According to DFT-PBEsol, MgBeSi2As4 (I-4) has a calculated widest gap in the density of states around EF of 1.050 eV and a calculated energy of the lowest unoccupied state relative to the highest occupied state of 1.050 eV. At the DFT-r2SCAN level, a B substitutional on C (next to 1 Si and 3 W) in C4NbSi2W (P3m1, trigonal) (1/16 substitution) shows a ΔE_sub of 0.6 eV. According to DFT-HSE06, Cd2Hg2MgTe5(11-20) (R3m, rhombohedral) (film thickness 4.6 Å) has a calculated band-gap energy of 2.5 eV. According to SevenNet-0 (machine-learned potential), a C substitutional on N in Ba3N2O12Si6 (P-3, trigonal) (1/4 substitution) has a ΔE_sub of 3.4 eV. At the DFT-HSE06 level, an As substitutional on Se (site 2 of 3) in Cs2La2SSe3 (P3m1, trigonal) (8.33% As substitution) shows a calculated widest gap in the density of states around EF of 1.460 eV, a net spin magnetisation per cell of 1 μ_B and a largest on-site spin moment of 0.336 μ_B. According to DFT (LDA), an isolated sheet of C3NH5Br (P-1, triclinic) (2-layer-thick film) (remark: doubtful) has a CBM effective mass of 2.79 mₑ. At the DFT (LDA) level, a slab cut parallel to the (10-11) plane of In4IrRh2 (film thickness ~8 Å, plane indexed on the ordered lattice, Pb replacing the outermost In atoms) shows a work function Φ of 4.5 eV. At the DFT-HSE06 level, a neutral native P interstitial in Ba3Bi2Na3P (P31m, trigonal) (supercell size: 27 atoms, reference: pure elements) (remark: doubtful: it includes the strain energy of another functional's geometry) shows a formation energy E_f of 0.3 eV.